Calculated properties

## Au4Ag4GaSn in C2
optB88-vdW results
calculated band gap: 0.00 eV